Simulation summary

optB88-vdW//rev-vdW-DF2 run on Al(C2H5)I2 on the θ-CuAl2(101) surface terminated by Al and Cu (remark: the same calculation in rev-vdW-DF2 missed its lab check on binding energies; some starts fell apart, so it may be short-lived) finished: Gibbs adsorption energy within the harmonic approximation at 200 °C and 10 Pa = -0.51 eV, Gibbs adsorption energy within the harmonic approximation at 300 °C and 10 Pa = -0.24 eV, Gibbs adsorption energy within the harmonic approximation at 400 °C and 10 Pa = 0.03 eV
optB88-vdW//rev-vdW-DF2 run on PH3* on Si-terminated Mo5Si3(110) (remark: the same calculation in rev-vdW-DF2 missed its lab check on binding energies) finished: Gibbs adsorption energy within the harmonic approximation at 200 °C and 10 Pa = -0.08 eV, Gibbs adsorption energy within the harmonic approximation at 300 °C and 10 Pa = 0.17 eV, Gibbs adsorption energy within the harmonic approximation at 400 °C and 10 Pa = 0.41 eV
optB88-vdW//rev-vdW-DF2 run on CH3CHCH2* on Al-terminated Ni2Al3(10-11) (remark: the same calculation in rev-vdW-DF2 missed its lab check on binding energies) finished: Gibbs adsorption energy within the harmonic approximation at 200 °C and 10 Pa = -0.34 eV, Gibbs adsorption energy within the harmonic approximation at 300 °C and 10 Pa = -0.07 eV, Gibbs adsorption energy within the harmonic approximation at 400 °C and 10 Pa = 0.19 eV
rev-vdW-DF2 run on AlI adsorbed on Al-terminated D023-ZrAl3(110) (remark: this method missed its lab check on binding energies) finished: Gibbs adsorption energy within the harmonic approximation at 200 °C and 10 Pa = -0.81 eV, Gibbs adsorption energy within the harmonic approximation at 300 °C and 10 Pa = -0.56 eV, Gibbs adsorption energy within the harmonic approximation at 400 °C and 10 Pa = -0.32 eV
rev-vdW-DF2 run on AlF3* on Al-terminated NiAl(100) (remark: this method missed its lab check on binding energies) finished: Gibbs adsorption energy within the harmonic approximation at 200 °C and 10 Pa = -1.46 eV, Gibbs adsorption energy within the harmonic approximation at 300 °C and 10 Pa = -1.21 eV, Gibbs adsorption energy within the harmonic approximation at 400 °C and 10 Pa = -0.96 eV
rev-vdW-DF2 run on Zr(CH3)2Cp2 adsorbed on Si-terminated ZrSi2(021) (axes c < a < b) (remark: this method missed its lab check on binding energies) finished: Gibbs adsorption energy within the harmonic approximation at 200 °C and 10 Pa = 0.23 eV, Gibbs adsorption energy within the harmonic approximation at 300 °C and 10 Pa = 0.53 eV, Gibbs adsorption energy within the harmonic approximation at 400 °C and 10 Pa = 0.82 eV
optB88-vdW//rev-vdW-DF2 run on AlH(N(CH3)2)2 adsorbed on the (110) surface of RuAl terminated by both Al and Ru (remark: the same calculation in rev-vdW-DF2 missed its lab check on binding energies) finished: Gibbs adsorption energy within the harmonic approximation at 200 °C and 10 Pa = -1.93 eV, Gibbs adsorption energy within the harmonic approximation at 300 °C and 10 Pa = -1.62 eV, Gibbs adsorption energy within the harmonic approximation at 400 °C and 10 Pa = -1.31 eV
rev-vdW-DF2 run on NO adsorbate on the Si termination of HfSi(210) (axis convention b < c < a) (remark: this method missed its lab check on binding energies) finished: Gibbs adsorption energy within the harmonic approximation at 200 °C and 10 Pa = -2.08 eV, Gibbs adsorption energy within the harmonic approximation at 300 °C and 10 Pa = -1.82 eV, Gibbs adsorption energy within the harmonic approximation at 400 °C and 10 Pa = -1.56 eV
rev-vdW-DF2 run on Al(Me-amd)(CH3)2 on the Al/Co-terminated CoAl(110) surface, Me-amd: N,N'-dimethylacetamidinate (remark: this method missed its lab check on binding energies; a bond is so stretched that an adsorbate may be little more than its pieces) finished: Gibbs adsorption energy within the harmonic approximation at 300 °C and 10 Pa = -0.11 eV, Gibbs adsorption energy within the harmonic approximation at 400 °C and 10 Pa = 0.21 eV
optB88-vdW//rev-vdW-DF2 run on CH2CHNH2 on the mixed cobalt/silicon-terminated CoSi2 (110) surface (remark: the same calculation in rev-vdW-DF2 missed its lab check on binding energies) finished: Gibbs adsorption energy within the harmonic approximation at 200 °C and 10 Pa = -0.13 eV, Gibbs adsorption energy within the harmonic approximation at 300 °C and 10 Pa = 0.16 eV, Gibbs adsorption energy within the harmonic approximation at 400 °C and 10 Pa = 0.45 eV
optB88-vdW//rev-vdW-DF2 run on IrO2 on the (100) surface of iridium (remark: the same calculation in rev-vdW-DF2 missed its lab check on binding energies) finished: Gibbs adsorption energy within the harmonic approximation at 200 °C and 10 Pa = -3.48 eV, Gibbs adsorption energy within the harmonic approximation at 300 °C and 10 Pa = -3.20 eV, Gibbs adsorption energy within the harmonic approximation at 400 °C and 10 Pa = -2.92 eV
RPBE//rev-vdW-DF2 run on SiCl2F2 adsorbed on Si/Ti-terminated Ti5Si3(0001) (remark: the same calculation in rev-vdW-DF2 missed its lab check on binding energies; the program warned about an electronic state) finished: Gibbs adsorption energy within the harmonic approximation at 200 °C and 10 Pa = 0.32 eV, Gibbs adsorption energy within the harmonic approximation at 300 °C and 10 Pa = 0.58 eV, Gibbs adsorption energy within the harmonic approximation at 400 °C and 10 Pa = 0.83 eV
optB88-vdW//rev-vdW-DF2 run on NO adsorbed on the Al/Cu-terminated (001) surface of η2-CuAl, indexed with b < c < a (remark: the same calculation in rev-vdW-DF2 missed its lab check on binding energies) finished: Gibbs adsorption energy within the harmonic approximation at 200 °C and 10 Pa = -1.54 eV, Gibbs adsorption energy within the harmonic approximation at 300 °C and 10 Pa = -1.28 eV, Gibbs adsorption energy within the harmonic approximation at 400 °C and 10 Pa = -1.02 eV
r2SCAN+rVV10//rev-vdW-DF2 run on CH3Cl on the (100) surface of rhodium (remark: the same calculation in rev-vdW-DF2 missed its lab check on binding energies) finished: Gibbs adsorption energy within the harmonic approximation at 200 °C and 10 Pa = 0.28 eV, Gibbs adsorption energy within the harmonic approximation at 300 °C and 10 Pa = 0.49 eV, Gibbs adsorption energy within the harmonic approximation at 400 °C and 10 Pa = 0.70 eV
RPBE//rev-vdW-DF2 run on CH3CH(CH3)NCCH2 on (010)-oriented NiSi with a mixed Ni/Si terminating layer (crystal axes chosen so that b < a < c) (remark: the same calculation in rev-vdW-DF2 missed its lab check on binding energies) finished: Gibbs adsorption energy within the harmonic approximation at 200 °C and 10 Pa = 0.04 eV, Gibbs adsorption energy within the harmonic approximation at 300 °C and 10 Pa = 0.35 eV, Gibbs adsorption energy within the harmonic approximation at 400 °C and 10 Pa = 0.65 eV